Computed values

In the lab, MoAl4 (Cm) shows a density of 4.287 g/cm³ (X-ray). MoAl₄ (Cm) was studied in r2SCAN meta-GGA, where its shear modulus equals 80.5 GPa, its Young's modulus equals 197 GPa, its Poisson ratio equals 0.23, its density equals 4.28 g/cm³, its hydrostatic bulk modulus equals 119 GPa and its universal anisotropy index equals 0.25.
Ce₂Fe₂O₅S₂ (I4/mmm) was studied in r2SCAN meta-GGA, where its electron density of states mass equals 4.2 m_e, its effective density of conduction states at 300 K equals 2.1e+20 per cm³, its distance to the next conduction band of its spin equals 0.07 eV, its hole mass equals 0.92 m_e, its hole density of states mass equals 2.9 m_e and its effective density of valence states at 300 K equals 1.2e+20 per cm³.